Computed values

wurtzite AlN in P63mc, C on Al's site, charge +1, no free-carrier scattering, averaged over directions; r²SCAN + T-matrix and Boltzmann transport (remark: this method missed its lab check on dopants that give free carriers; the defect's scattering is probably a little low); threshold defect concentration (lowering the lattice thermal conductivity at 300 K by 10%) 2.2e+19 cm⁻³; threshold defect concentration (lowering the lattice thermal conductivity at 300 K by 50%) 3.7e+20 cm⁻³
alpha-GaN, oxygen interstitial, q = -2, without phonon-carrier scattering, orientational average; HSE06 (partly with r²SCAN force constants) + T-matrix and Boltzmann transport (remark: the same calculation in r2SCAN missed its lab check on dopants that give free carriers; the defect's scattering is probably a little low); threshold defect concentration (lowering the lattice thermal conductivity at 300 K by 10%) 5.2e+18 cm⁻³; threshold defect concentration (lowering the lattice thermal conductivity at 300 K by 50%) 6.7e+19 cm⁻³
diamond-cubic Ge in Fd-3m, No. 227, calcium on a lattice site, charge state -2, Ca relaxed off-center, resembling an interstitial–vacancy pair, free-carrier scattering neglected; HSE06 (partly with r²SCAN force constants) + T-matrix and Boltzmann transport (remark: the same calculation in r2SCAN missed its lab check on dopants that give free carriers; from a small supercell, whose images affect the defect strongly); threshold defect concentration (lowering the lattice thermal conductivity at 300 K by 10%) 3.2e+18 cm⁻³; threshold defect concentration (lowering the lattice thermal conductivity at 300 K by 50%) 5.4e+19 cm⁻³
zinc-blende InAs in F-43m, Y on In's site, neutral; r²SCAN + T-matrix and Boltzmann transport (remark: this method missed its lab check; the host's gap nearly or wholly closes in this functional); threshold defect concentration (lowering the lattice thermal conductivity at 300 K by 10%) 7.8e+18 cm⁻³; threshold defect concentration (lowering the lattice thermal conductivity at 300 K by 50%) 1.5e+20 cm⁻³
zinc-blende AlAs in F-43m, No. 216, V_As, charge state +1, free-carrier scattering neglected; r²SCAN + T-matrix and Boltzmann transport (remark: this method missed its lab check on dopants that give free carriers; the defect's scattering is probably a little low; a lower structure may have been missed; this charge state may not be the stable one; rough, as an atom is too loosely held to be harmonic); threshold defect concentration (lowering the lattice thermal conductivity at 300 K by 10%) 9.6e+17 cm⁻³; threshold defect concentration (lowering the lattice thermal conductivity at 300 K by 50%) 1.6e+19 cm⁻³
diamond cubic Si in Fd-3m, No. 227, molybdenum interstitial, neutral charge state; HSE06 (partly with r²SCAN force constants) + T-matrix and Boltzmann transport (remark: the same calculation in r2SCAN missed its lab check; from a small supercell, whose images affect the defect strongly); threshold defect concentration (lowering the lattice thermal conductivity at 300 K by 10%) 4.3e+18 cm⁻³; threshold defect concentration (lowering the lattice thermal conductivity at 300 K by 50%) 6.1e+19 cm⁻³
zinc-blende ZnSe in F-43m, Sn on Zn's site, charge +2, no free-carrier scattering; HSE06 (partly with r²SCAN force constants) + T-matrix and Boltzmann transport (remark: the same calculation in r2SCAN missed its lab check on dopants that give free carriers; the defect's scattering is probably a little low; the change in the bonds probably reaches beyond the atoms calculated); threshold defect concentration (lowering the lattice thermal conductivity at 300 K by 10%) 3.6e+19 cm⁻³; threshold defect concentration (lowering the lattice thermal conductivity at 300 K by 50%) 5.5e+20 cm⁻³
3C-SiC in F-43m, No. 216, tin-for-carbon substitution, neutral charge state; PBEsol (partly with r²SCAN force constants) + T-matrix and Boltzmann transport (remark: the same calculation in r2SCAN missed its lab check; may not be converged in the phonon mesh); threshold defect concentration (lowering the lattice thermal conductivity at 300 K by 10%) 1.7e+18 cm⁻³; threshold defect concentration (lowering the lattice thermal conductivity at 300 K by 50%) 3.9e+19 cm⁻³